HSE06 hybrid DFT predicts that SrPd2Al [R-3m] (remark: doubtful: it includes the strain energy of another functional's geometry) has a formation energy of -0.87 eV per atom.